Calculated properties

When C substituting for N (site 2 of 2) in beta-Si3N4 (space group P63/m) (1 in 16) is calculated with r²SCAN (remark: doubtful), the substitution energy is 3.65 eV. When a Cd atom occupying a Mn lattice site (12-fold site) in orthorhombic Mn₂Mg₂N (space group #65) (1 of 12 replaced) is calculated with PBEsol (remark: doubtful: it includes the strain energy of another functional's geometry), the substitution energy is -1.52 eV. When a Ga atom occupying a Si lattice site (site 6 of 9) in monoclinic ordered Ge₀.₁Si₀.₉ (space group #8) (1 of 27 replaced) is calculated with PBEsol (remark: doubtful: it includes the strain energy of another functional's geometry), the substitution energy is 0.70 eV. We ran PBEsol on Cu substituting for Pt in Mg3Pt2Al (space group Fd-3m) (1 in 8) and found that its substitution energy is 1.78 eV. We ran SevenNet-l3i5 (machine-learned potential) on a Cl atom occupying an O lattice site (3-fold site) in orthorhombic ordered Sn₀.₅Si₀.₅O₂ (space group #65) (1 of 16 replaced) and found that its substitution energy is 4.97 eV. When As substituting for S in Pb4SSe3 (space group P4/mmm) (1 in 4) is calculated with PBE (remark: doubtful: it includes the strain energy of another functional's geometry), the substitution energy is 1.91 eV. When a Bi atom occupying a S lattice site in orthorhombic ordered Ag₂S₀.₅Se₀.₅ (space group #38) (1 of 4 replaced) is calculated with LDA (remark: doubtful: it includes the strain energy of another functional's geometry), the substitution energy is 1.20 eV. We ran LDA on an In atom occupying an Ag lattice site in tetragonal AgTi₂ (space group #139) (1 of 9 replaced) (remark: doubtful: it includes the strain energy of another functional's geometry) and found that its substitution energy is -0.24 eV.